Ba2Sc8ZrPd8Sb9S2 [I-4m2, #119]
functional: GGA-PBEsol
shear modulus: 40 GPa
Young's modulus: 104 GPa